DFT results

r2SCAN+rVV10 gives a surface Pt atom (bonded to 9 Pt, and to Ru of the adsorbate; 0.1 Å above the adsorbate-free surface's top heavy atom) beside the adsorbed product of the step RuO4 → RuO3* + O* on bare Pt(111) (coverage 0.94 per nm²) (remark: the program warned about the relaxation's electronic state; the product may have lower forms) a minimum Pt–Pt bond length of 2.70 Å, an upper end of the Pt–Pt bond-length range of 2.96 Å and a Pt–Ru bond length to the adsorbate of 2.54 Å.